We ran DFT-PBE on the (001) surface of orthorhombic NaTaO3 (space group Pnma) (8.3 Å film) and found that its electron affinity χ is 3.80 eV.
We ran DFT (LDA) on the (11-20) NiCu₃ surface (space group R-3m) (6.2 Å film) and found that its mean nearest-neighbour (NN) spacing is 2.381 Å, its film thickness measured between the outermost atomic centers is 4.832 Å and its shortest interatomic contact is 2.291 Å.